Formula  Symmetry  System  Theory  Result
HfNb₃In₂  P1, #1  -2% biaxial strain in the (001) plane  HSE12+SOC  DOS within ~0.4 eV of E_F 0.483 states/eV per atom
AgNiF₄  P2₁/c, #14  spins parallel  GGA-PBEsol  DOS within ~0.4 eV of E_F 0.459 states/eV per atom; electron spin polarization in an energy window around E_F 24.10 %; largest on-site spin moment 1.176 μB
CoCu₆Al₇  P2/m, #10  -  vdW-DF  DOS within ~0.4 eV of E_F 0.254 states/eV per atom
Hf₃Ge₄  Cmcm, #63  -  MS-B86bl  DOS within ~0.4 eV of E_F 0.371 states/eV per atom